Simulation summary

Crystal; System; Method; Remark; In-plane stress along the cell's 5.11 Å edge (of the equally strained bulk crystal, positive if tensile) [GPa]; In-plane stress perpendicular to the cell's 5.11 Å edge (of the equally strained bulk crystal, positive if tensile) [GPa]; In-plane shear stress magnitude along the cell's 5.11 Å edge (of the equally strained bulk crystal) [GPa]; Surface stress along the cell's 5.11 Å edge (positive if tensile) [N/m]; Surface stress perpendicular to the cell's 5.11 Å edge (positive if tensile) [N/m]; Magnitude of the shear surface stress along the cell's 5.11 Å edge [N/m]
free-standing (100) slab of monoclinic (P21/c) HfO2 with 6 cation layers; ε_∥ = -1.5% (biaxial), no surface passivation; r2SCAN+rVV10; not checked against measurements; -7.64; -4.98; 0.02; 1.56; -0.53; 0.01